DFT results

[GGA-PBE] TlLuTe2 (R-3m, #166): E_form = -0.99 eV per atom
[r²SCAN] Na2CuFe3O8 (C2/m, #12): volume = 11.7 A^3/atom
[r²SCAN] Sc4(SO4)5(S2O3) (P1, #1): theoretical density = 2.57 g/cm^3, E_hull (compound itself excluded from the hull) = 30 meV per atom, E_coh = 5.16 eV per atom
[r2SCAN+U] layered perovskite K2MnF4: theoretical density = 3.02 g/cm^3, E_hull (compound itself excluded from the hull) = 1 meV per atom; vs observed: density = 3 g/cm³ (K2NiF4 type, pycnometry)
[HSE] Cs2TeO3 (P321, #150): calculated minimum direct band gap = 4.91 eV, bandgap calculated with spin–orbit coupling (SOC) = 4.75 eV, theoretical density = 4.48 g/cm^3, E_hull (compound itself excluded from the hull) = -106 meV per atom
[r²SCAN] Ca2PdBe3 (R-3m, #166): volume = 16.4 A^3/atom
[PBEsol+DMFT at 600 K, paramagnetic] LiTiP2S6 (C2, #5), double counting: following, kelvin: 600: paramagnetic DFT+DMFT gap = 0.3 eV, largest screened local moment along one axis from paramagnetic DMFT = 1.0 μ_B, largest equal-time local moment along one axis in DMFT = 1.50 μ_B
[r2SCAN+rVV10] CsKCd2F6 (R32, #155): volume = 17.0 A^3/atom
[HSE] Sr3NbN3 (Cmcm, #63): calculated minimum direct band gap = 1.69 eV
[HSE] NaInBr2 (Cmcm, #63): calculated band-gap energy = 1.31 eV
[r2SCAN with spin-orbit coupling] Tl2HgO2 (C2/m, #12): VB-edge spin splitting Δv from r2SCAN = 0.000 meV, r2SCAN-calculated Rashba SOC parameter α of the VB edge = 0.00 eV Å, r²SCAN spin-splitting energy ΔE at the CBM = 0.000 meV, r²SCAN conduction-band-edge Rashba constant = 0.00 eV Å, valley splitting at the valence band maximum (r2SCAN) = 0.000 meV
[r2SCAN+U] K2FeF5 (C2/m, #12): E_form = -2.92 eV per atom
[r2SCAN+rVV10] Rb2CaPbBr6 (P4/m): theoretical density = 4.09 g/cm^3, E_hull (compound itself excluded from the hull) = 33 meV per atom, E_coh = 3.38 eV per atom
[HSE] RbCr3TeO8 (C2/m): lowering of the HSE06 energy gap when all spins are set parallel = 0.87 eV, HSE06 energy gap of the FM spin configuration = 2.14 eV
[r²SCAN] Mo2BP (Amm2, #38): compression modulus = 264 GPa
[r2SCAN+rVV10] CrRuF8 (P-1): E_form = -2.32 eV per atom
[r2SCAN+rVV10] LuAlCl6 (C2, #5): E_form = -2.22 eV per atom
[r2SCAN+rVV10] ReTeS (F-43m, #216): theoretical density = 8.98 g/cm^3, E_hull (compound itself excluded from the hull) = -30 meV per atom, E_coh = 4.97 eV per atom
[r²SCAN] ScNiSi (P-6m2, #187): theoretical density = 4.88 g/cm^3, E_hull (compound itself excluded from the hull) = 91 meV per atom, E_coh = 5.27 eV per atom, DOS(EF) = 0.46 per eV per atom
[r2SCAN+rVV10] SrSn2As2 (R-3m, #166): E_form = -0.66 eV per atom
[r²SCAN] CeIrB (P212121): calculated band-gap energy = 0.00 eV
[r2SCAN+rVV10] InSn2I4Cl (Fmm2, #42), gap: HSE06, wavelength: 589, thickness: 500: calculated Kane energy at the minimum direct band gap = 0.00 eV
[r²SCAN] Cu2Te (Fm-3m): E_form = 0.09 eV per atom; vs observed: Cu2Te (hexagonal, P6/mmm): formation enthalpy = -41.8 kJ/mol, or -0.144 eV/atom (298 K)
[r²SCAN] Li3La2N3 (R-3m): compression modulus = 109 GPa
[r²SCAN] Na4IrO4 (I4/m, #87): degree of spin polarisation of a current flowing in the best direction = 0.0 %, max. AM spin splitting = 0.00 eV, mean altermagnetic band splitting = 0.000 eV
[r2SCAN+U+rVV10] Mn3PdO8 (R-3m, #166): volume = 10.7 A^3/atom
[r²SCAN] KBaLu3O6 (C2): magnetization M = 0.00 μ_B/atom
[r²SCAN] La3HfGe2As3 (P6_3/mcm, #193): E_form = -1.14 eV per atom
[r2SCAN+U] LiFe2F6 (P3): E_form = -2.71 eV per atom
[r2SCAN+rVV10] Rb3AlC8Cl6 (P1, #1): volume = 21.7 A^3/atom
[r2SCAN+rVV10] Rb3La2Sb3 (Pmmn, #59): magnetization M = 0.00 μ_B/atom
[r2SCAN+rVV10] Na-ordered γ-NaCo2O4: E_form = -1.49 eV per atom